Calculated properties

According to r2SCAN meta-GGA, Au<sub>2</sub>In<sub>6</sub>Pd (Immm) has a ΔE<sub>f</sub> of -0.38 eV atom⁻¹.

At the r2SCAN meta-GGA level, orthorhombic GeSr<sub>2</sub> (Pnma) shows a ΔE<sub>f</sub> of -0.65 eV atom⁻¹.

At the r2SCAN meta-GGA level, HfMg<sub>4</sub>Sc (P4/mmm) shows a ΔE<sub>f</sub> of 0.03 eV atom⁻¹.

At the r²SCAN+rVV10 level, trigonal CsRbSn2Sb2 (No. 156) shows a ΔE<sub>f</sub> of -0.44 eV atom⁻¹.

According to r2SCAN meta-GGA, CoRhSi (P4/nmm) has a ΔE<sub>f</sub> of -0.52 eV atom⁻¹.

According to r²SCAN+rVV10, ordered Ca<sub>3</sub>Sb<sub>1.5</sub>As<sub>0.5</sub> (P2<sub>1</sub>/c) has a ΔE<sub>f</sub> of -1.19 eV atom⁻¹.

At the r2SCAN meta-GGA level, CuPt<sub>3</sub>Sr<sub>4</sub> (Pmm2) shows a ΔE<sub>f</sub> of -0.71 eV atom⁻¹.

According to r2SCAN meta-GGA, CuSnY (Pnma) has a ΔE<sub>f</sub> of -0.64 eV atom⁻¹.